Computed values

## TiGe2O6 (C222)
rigid-ion Morse (force field) results
remark: doubtful: the cell and its end members may not have kept one structure
mixing energy relative to TiO2 and GeO2 in the P6222 structure: 0.886 meV per atom